{"compound": "rhodium aluminide (RhAl)", "space_group": "Pm-3m, #221", "system": "O bound to the Al vacancy, O coordinated by 4 Al and 1 Rh, one Rh displaced from its lattice site onto the Al sublattice", "method": "RPBE on rescaled r²SCAN geometries", "remark": "not checked against measurements", "binding energy of interstitial oxygen to the vacancy excluding ZPE (positive for attraction) [eV]": 0.18, "O–vacancy binding energy (relative to interstitial O, positive for attraction, with r2SCAN ZPE correction) [eV]": 0.19}
{"compound": "titanium disilicide (TiSi2)", "space_group": "Fddd, #70", "system": "O bound to the Si vacancy, O coordination: 1 Si + 2 Ti", "method": "r²SCAN", "remark": "not checked against measurements", "binding energy of interstitial oxygen to the vacancy excluding ZPE (positive for attraction) [eV]": 2.00, "Eb of interstitial O to the vacancy (with ZPE, Eb > 0 for attraction) [eV]": 2.00}
{"compound": "titanium monoaluminide (TiAl)", "space_group": "P4/mmm, #123", "system": "O bound to the Al vacancy, O coordinated by 1 Al and 4 Ti, one Ti displaced from its lattice site onto the Al sublattice", "method": "PBEsol on rescaled r²SCAN geometries", "remark": "not checked against measurements; run without spin, though r2SCAN would give the crystal moments", "binding energy of interstitial oxygen to the vacancy excluding ZPE (positive for attraction) [eV]": 1.39, "O–vacancy binding energy (relative to interstitial O, positive for attraction, with r2SCAN ZPE correction) [eV]": 1.40}
{"compound": "titanium monosilicide (TiSi)", "space_group": "Pnma, #62", "system": "O bound to the Ti vacancy, O coordination: 1 Si + 2 Ti", "method": "r²SCAN+rVV10 on rescaled r²SCAN geometries", "remark": "not checked against measurements", "binding energy of interstitial oxygen to the vacancy excluding ZPE (positive for attraction) [eV]": 1.03, "O–vacancy binding energy (relative to interstitial O, positive for attraction, with r2SCAN ZPE correction) [eV]": 1.05}
{"compound": "trinickel silicide (Ni3Si)", "space_group": "Pm-3m, #221", "system": "O bound to the Ni vacancy, O coordination: 1 Si + 2 Ni", "method": "r²SCAN", "remark": "not checked against measurements", "binding energy of interstitial oxygen to the vacancy excluding ZPE (positive for attraction) [eV]": 1.45, "Eb of interstitial O to the vacancy (with ZPE, Eb > 0 for attraction) [eV]": 1.48}
{"compound": "Ni3Al", "space_group": "Pm-3m", "system": "O trapped at a vacancy of Al, O next to 4 Ni and 1 Al", "method": "RPBE on rescaled r²SCAN geometries", "remark": "not checked against measurements; run without spin, though r2SCAN would give the crystal moments", "binding energy of interstitial oxygen to the vacancy excluding ZPE (positive for attraction) [eV]": 1.04, "O–vacancy binding energy (relative to interstitial O, positive for attraction, with r2SCAN ZPE correction) [eV]": 1.04}
{"compound": "Ru-Al compound Ru2Al3", "space_group": "I4/mmm, #139", "system": "O bound to the Al vacancy, the lowest of the inequivalent Al sites, O next to 4 Al and 1 Ru, one Ru atom moved from its own site to a site of Al", "method": "r²SCAN", "remark": "not checked against measurements", "binding energy of interstitial oxygen to the vacancy excluding ZPE (positive for attraction) [eV]": 1.20, "Eb of interstitial O to the vacancy (with ZPE, Eb > 0 for attraction) [eV]": 1.22}
{"compound": "dinickel silicide (Ni2Si)", "space_group": "Pnma, #62", "system": "O bound to the Si vacancy, O coordination: 1 Si + 4 Ni", "method": "PBEsol on rescaled r²SCAN geometries", "remark": "not checked against measurements", "binding energy of interstitial oxygen to the vacancy excluding ZPE (positive for attraction) [eV]": 0.72, "O–vacancy binding energy (relative to interstitial O, positive for attraction, with r2SCAN ZPE correction) [eV]": 0.71}
{"compound": "Pd2Si", "space_group": "P-62m", "system": "O trapped at a vacancy of Si, the lowest of the inequivalent Si sites, O next to 1 Si, host Si displaced off the lattice sites", "method": "r²SCAN", "remark": "not checked against measurements", "binding energy of interstitial oxygen to the vacancy excluding ZPE (positive for attraction) [eV]": 0.62, "Eb of interstitial O to the vacancy (with ZPE, Eb > 0 for attraction) [eV]": 0.63}
{"compound": "nickel monoaluminide (NiAl)", "space_group": "Pm-3m, #221", "system": "O bound to the Al vacancy, O coordinated by 4 Al and 1 Ni, one Ni displaced from its lattice site onto the Al sublattice", "method": "RPBE on rescaled r²SCAN geometries", "remark": "not checked against measurements; the lone vacancy reconstructs, with one Ni atom moved from its own site to a site of Al", "binding energy of interstitial oxygen to the vacancy excluding ZPE (positive for attraction) [eV]": 1.35, "O–vacancy binding energy (relative to interstitial O, positive for attraction, with r2SCAN ZPE correction) [eV]": 1.37}
{"compound": "Ir-Al compound IrAl", "space_group": "Pm-3m, #221", "system": "O bound to the Al vacancy, O coordinated by 4 Al and 1 Ir, one Ir displaced from its lattice site onto the Al sublattice", "method": "r²SCAN+rVV10 on rescaled r²SCAN geometries", "remark": "not checked against measurements; the real crystal is probably full of vacancies, unlike this ideal one", "binding energy of interstitial oxygen to the vacancy excluding ZPE (positive for attraction) [eV]": 0.59, "O–vacancy binding energy (relative to interstitial O, positive for attraction, with r2SCAN ZPE correction) [eV]": 0.62}
{"compound": "hafnium mononitride (HfN)", "space_group": "Fm-3m, #225", "system": "O bound to the Hf vacancy, O coordination: 3 Hf + 4 N", "method": "r²SCAN", "remark": "not checked against measurements; a site further from the vacancy may bind it more", "binding energy of interstitial oxygen to the vacancy excluding ZPE (positive for attraction) [eV]": 0.06, "Eb of interstitial O to the vacancy (with ZPE, Eb > 0 for attraction) [eV]": 0.08}
{"compound": "gold (Au)", "space_group": "Fm-3m, #225", "system": "O bound to a monovacancy, O coordinated by 3 Au", "method": "RPBE on rescaled r²SCAN geometries", "remark": "not checked against measurements", "binding energy of interstitial oxygen to the vacancy excluding ZPE (positive for attraction) [eV]": 0.34, "O–vacancy binding energy (relative to interstitial O, positive for attraction, with r2SCAN ZPE correction) [eV]": 0.36}
{"compound": "dititanium nitride (Ti2N)", "space_group": "P4_2/mnm, #136", "system": "O bound to the N vacancy, O coordinated by 6 Ti", "method": "RPBE on rescaled r²SCAN geometries", "remark": "not checked against measurements", "binding energy of interstitial oxygen to the vacancy excluding ZPE (positive for attraction) [eV]": 1.66, "O–vacancy binding energy (relative to interstitial O, positive for attraction, with r2SCAN ZPE correction) [eV]": 1.65}
{"compound": "iridium monosilicide (IrSi)", "space_group": "Pnma, #62", "system": "O bound to the Ir vacancy, O coordination: 2 Si + 1 Ir", "method": "RPBE on rescaled r²SCAN geometries", "remark": "not checked against measurements", "binding energy of interstitial oxygen to the vacancy excluding ZPE (positive for attraction) [eV]": 2.23, "O–vacancy binding energy (relative to interstitial O, positive for attraction, with r2SCAN ZPE correction) [eV]": 2.24}
{"compound": "titanium trialuminide (TiAl3)", "space_group": "I4/mmm, #139", "system": "O bound to the Ti vacancy, O coordination: 3 Al + 1 Ti", "method": "r²SCAN", "remark": "not checked against measurements", "binding energy of interstitial oxygen to the vacancy excluding ZPE (positive for attraction) [eV]": 1.06, "Eb of interstitial O to the vacancy (with ZPE, Eb > 0 for attraction) [eV]": 1.06}